DFT results

DFT (PBEsol) predicts that Ti<sub>3</sub>SiC<sub>4</sub> in P-43m has a directional harmonic mean hole mass ⟨1/m<sub>h</sub>*⟩⁻¹ of 1.238 m_0.